Simulation summary

We ran PBEsol on substitutional Mn on the Ga site (Mn(Ga)) in monoclinic Ga2O3 (octahedral Ga site, charge +1, 3 unpaired electrons) and found that its on-site force constant of Mn (softest direction) is 23.1 eV/Å², its on-site force constant of Mn (intermediate direction) is 26.5 eV/Å² and its on-site force constant of Mn (stiffest direction) is 28.5 eV/Å².